crystal & case & functional & remark & result \\
\hline
free-standing h-BN monolayer with an Pd adatom & - & hybrid DFT (HSE06) & such sites, shapes and spins missed their lab check & net magnetic moment from spin at q = -1 1 μ_B; nearest-neighbor Pd–B distance in charge state -1 2.09 Å; Q$_{B}$(Pd) at q = -1 -0.59 e \\
W_In + H near the interface of amorphous HfO$_{2}$ on amorphous In$_{3}$GaZn$_{2}$O$_{8}$ & in the amorphous In$_{3}$GaZn$_{2}$O$_{8}$, 3.0 Å away from interface 1 & hybrid DFT (HSE06) & one site in one model & integrated spin density in charge state +2 0.00 μ_B \\
vanadium on Hf's site beside a vacancy of S in free-standing monolayer 1T-HfS2 & - & hybrid DFT (HSE06) & such sites, shapes and spins missed their lab check & net magnetic moment from spin at q = +2 1 μ_B; nearest-neighbor V–S distance in charge state +2 2.14 Å; Q$_{B}$(V) at q = +2 1.64 e; net magnetic moment from spin at q = +1 2 μ_B; nearest-neighbor V–S distance in charge state +1 2.31 Å; Q$_{B}$(V) at q = +1 1.57 e \\
oxygen vacancy with incorporated chlorine near the interface between amorphous Al$_{2}$O$_{3}$ and the amorphous InGaZnO$_{4}$ beneath it & in the amorphous InGaZnO$_{4}$, 2.4 Å away from interface 1 & hybrid DFT (HSE06) & one site in one model & integrated spin density in charge state +1 0.00 μ_B; nearest-neighbor distance of the Cl atom, to Ga, charge state +1 2.279 Å; Q(Cl) from IAO analysis, charge state +1 -0.25 e \\
vacancy of Se beside a vacancy of Se across the layer in free-standing monolayer 2H-WSe2 & - & hybrid DFT (HSE06) & such sites, shapes and spins missed their lab check & net magnetic moment from spin at q = 0 0.0 μ_B; net magnetic moment from spin at q = -1 1 μ_B; net magnetic moment from spin at q = -2 0.0 μ_B \\
C vacancy near the interface of SiO2 on 4H-SiC(11-20) & site coordinated to 4 Si in the 4H-SiC layer, at a distance of 3.8 Å from interface 2 & hybrid DFT (HSE06) & one site in one model & integrated spin density in charge state +1 1 μ_B; shortest Si-Si distance across the vacancy in charge state +1 3.02 Å; Hirshfeld spin population of the most spin-polarized atom, Si, charge state +1 0.20 μ_B \\
an N vacancy near the interface of SiO2 on Si3N4 & 1.1 Å into the amorphous SiO2 from interface 1, at a site bonded to 3 Si & hybrid DFT (HSE06) & one site in one model; the defect moves or rebonds away from this site & integrated spin density in charge state +1 0.00 μ_B; shortest Si-Si distance across the vacancy in charge state +1 2.93 Å \\
O vacancy decorated with 2 H near the interface of amorphous SiO$_{2}$ on amorphous InGaZnO$_{4}$ (model no. 2) & in the amorphous SiO$_{2}$, 1.7 Å away from interface 1 & hybrid DFT (HSE06) & one site in one model; the passivant doesn't stay bonded at the defect; its depth differs with its charge & integrated spin density in charge state +4 0.00 μ_B \\
oxygen vacancy with incorporated nitrogen near the interface between amorphous HfO$_{2}$ and the amorphous InGa$_{3}$Zn$_{2}$O$_{8}$ beneath it & in the amorphous InGa$_{3}$Zn$_{2}$O$_{8}$, 0.7 Å away from interface 1 & hybrid DFT (HSE06) & one site in one model & integrated spin density in charge state +3 0.00 μ_B; nearest-neighbor distance of the N atom, to O, charge state +3 1.416 Å; Q(N) from IAO analysis, charge state +3 -0.23 e \\
isolated N atom on free-standing pristine single-layer 1H-WS$_{2}$ & at the TS for diffusion through the layer & HSE06-D3(BJ) on r²SCAN+rVV10 geometries & bonds of the sheet break open & total spin moment M$_{s}$ 1 μ_B; theoretical zone-center energy gap in a periodic sheet of 81 atoms 1.24 eV \\
interstitial O near the interface of amorphous Al2O3 on amorphous InGaZn4O7 & 0.3 Å into the amorphous Al2O3 from interface 2, bonded to 1 Al + 1 O at charge 0, bonded to 2 Al + 1 Ga at charge -2 & hybrid DFT (HSE06) & one site in one model & integrated spin density in charge state -1 1 μ_B; nearest-neighbor distance of the O atom, to Al, charge state -1 1.827 Å; Q(O) from IAO analysis, charge state -1 -0.57 e; Hirshfeld spin population of the most spin-polarized atom, O, charge state -1 0.62 μ_B \\
interstitial H near the interface of HfO2/SiO2 on Si0.75Ge0.25(001) strained to Si & 1.0 Å into the Si0.75Ge0.25 from interface 1, the upper (001) face of Si0.75Ge0.25 against SiO2, bonded to 2 Si at charge +1, bonded to 1 Si at charge -1 & hybrid DFT (HSE06) & one site in one model; its depth differs with its charge & integrated spin density in charge state -1 0.00 μ_B; nearest-neighbor distance of the H atom, to Si, charge state -1 1.499 Å; Q(H) from IAO analysis, charge state -1 -0.19 e \\